Li2MoF6 in P21/c
functional: r2SCAN+U
density: 3.73 g cm⁻³